DFT results

Calculations on an ordered alloy with As on 1 of 16 Ru sites in Ru (P63/mmc) (neutral Ru15As cell of symmetry P-6m2) with PBEsol yield a mean lattice parameter ⟨a⟩ (host-cell basis) of 2.697 angstrom and a mean cell parameter c, normalised to the host cell of 4.254 angstrom. With PBEsol, we obtain for ordered N-for-P substitution (1 per 8 P sites) in InP (F-43m) (In8P7N (F-43m), uncharged cell) a mean lattice parameter ⟨a⟩ (host-cell basis) of 5.768 angstrom.